First-principles data

tetragonal CoFeGa₂Rh₄ (No. 123); r2SCAN; imaginary part of the interband dielectric function at 3 eV 22; imaginary part of the interband dielectric function at 5 eV 6.5
trigonal As₂BaLaNi₂ (No. 164); r2SCAN; imaginary part of the interband dielectric function at 3 eV 6.8; imaginary part of the interband dielectric function at 5 eV 6.7
Heusler AlCo₂Nb (No. 225); r2SCAN; imaginary part of the interband dielectric function at 3 eV 35; imaginary part of the interband dielectric function at 5 eV 8.5
rhombohedral ordered BiAs₀.₅P₀.₅ (No. 160); r²SCAN+rVV10; imaginary part of the interband dielectric function at 3 eV 35; imaginary part of the interband dielectric function at 5 eV 7.2
cubic CuGaNiZr (No. 216); r2SCAN; imaginary part of the interband dielectric function at 0.5 eV 2.1; imaginary part of the interband dielectric function at 0.75 eV 43; imaginary part of the interband dielectric function at 1 eV 40; imaginary part of the interband dielectric function at 1.25 eV 28; imaginary part of the interband dielectric function at 1.5 eV 22; imaginary part of the interband dielectric function at 2 eV 15
NiRh6Pt (P4/mmm); r2SCAN; imaginary part of the interband dielectric function at 0.5 eV 193; imaginary part of the interband dielectric function at 0.75 eV 96; imaginary part of the interband dielectric function at 1 eV 63; imaginary part of the interband dielectric function at 1.25 eV 55; imaginary part of the interband dielectric function at 1.5 eV 45; imaginary part of the interband dielectric function at 2 eV 29
rhombohedral AlHf₂Ru₄Sc (No. 166); r2SCAN; imaginary part of the interband dielectric function at 3 eV 16; imaginary part of the interband dielectric function at 5 eV 14
TiCoNi2 (P4/mmm); r2SCAN; imaginary part of the interband dielectric function at 3 eV 27; imaginary part of the interband dielectric function at 5 eV 7.1